initially unpassivated tungsten (110) surface with oxygen adsorbed to an areal density of 21.2 atoms/nm², 0.85 nm² cell
functional: r2SCAN+rVV10
remark: a rebuilt layer, which a real surface needn't reach; from a provisional projection; this coverage is unstable against its neighbours, or a lower structure was missed
mean ICOHP of the intact back bonds to W before the modification (surface W bonded to 3 O of the added atoms): -2.60 eV
mean ICOHP of the intact back bonds to W after the modification (surface W bonded to 3 O of the added atoms): -2.14 eV